{"formula": "Ba₃Hf₂S₇", "sg": "#139", "case": "applied [110]–[001] shear of +2.4%", "xc": "B3LYP", "calculated band gap [eV]": 1.93}
{"formula": "Pt8Al", "sg": "I4/mmm", "case": "-1% uniaxial strain along [001]", "xc": "SCAN", "calculated band gap [eV]": 0.00}
{"formula": "La₄SbP₂Te", "sg": "#10", "case": "lattice parameters set to La₄SbP₂Se values", "xc": "HSE06", "calculated band gap [eV]": 0.00}
{"formula": "CdAlF₅", "sg": "#71", "xc": "HSE06", "calculated band gap [eV]": 6.99}
{"formula": "Ga₄N₃P", "sg": "#160", "case": "pressurized to 8 GPa", "xc": "HSE06", "calculated band gap [eV]": 0.00}
{"formula": "C₁₀H₆Cl₂N₂S₂", "sg": "#2", "case": "pressurized to 2 GPa", "xc": "PBEsol+D3(BJ)", "calculated band gap [eV]": 1.81}
{"formula": "MoSi2-type Cr₂Al", "case": "[001] axis strained by +1.5%, remaining dimensions unchanged", "xc": "HSE06", "calculated band gap [eV]": 0.00}
{"formula": "Ta₇Co", "sg": "#139", "xc": "HSE12", "calculated band gap [eV]": 0.00}
{"formula": "Ba₄SbTe₂I", "sg": "#139", "xc": "GW (G0W0@r2SCAN)", "calculated band gap [eV]": 1.59}
{"formula": "CdZn₅Se₂Te₄", "sg": "#156", "xc": "PBEsol0", "calculated band gap [eV]": 1.76}
{"formula": "Sr₂CaPBi", "sg": "#123", "case": "pressurized to 3 GPa", "xc": "HSE06", "calculated band gap [eV]": 0.45}
{"formula": "B1 scandium phosphide", "xc": "r²SCAN", "calculated band gap [eV]": 0.00, "measured": "band gap 1.1 eV (p to d gap)"}
{"formula": "Ca₃Ag₂AsP₃", "sg": "#8", "xc": "LDA", "calculated band gap [eV]": 0.00}
{"formula": "Cr₃AgSe₈", "sg": "#12", "xc": "HSE06", "calculated band gap [eV]": 0.00}
{"formula": "Cd₃SnSe₄", "sg": "#121", "xc": "LDA", "calculated band gap [eV]": 0.97}
{"formula": "carbon tetrafluoride phase II", "case": "pressurized to 0.5 GPa", "xc": "PBEsol+D3(BJ)", "calculated band gap [eV]": 11.32}